crystal	space group	system	method	theoretical band gap [eV]
B2C2Mg	P-3m1	-	DFT (PBEsol)	2.00
InN2Sc	P4/mmm	under 12 GPa	GW (G₀W₀@LDA)	1.80